First-principles data

formula; symmetry; case; functional; result
IrCu; Pmmn; -; DFT-r2SCAN; "ν (Hill average) 0.329; isotropic aggregate VP 4.696 km/s; vt (polycrystal) 2.373 km/s; Debye temperature derived from elastic moduli 335.3 K"
HfNbB2; R-3m; at the lattice parameters of HfNbC2; DFT-PBEsol; "(ρλ)_ab 8.993 10⁻¹⁶ Ω m²; (ρλ)_c 8.995 10⁻¹⁶ Ω m²"
InB3N4; P-43m; +1.5% biaxial strain in the (001) plane; DFT-PBE; CBM effective mass 0.96 m0
In2AlPAs2; I-4m2; -; DFT-PBEsol; lowest zone-centre optic mode frequency (negative when imaginary) 56.45 1/cm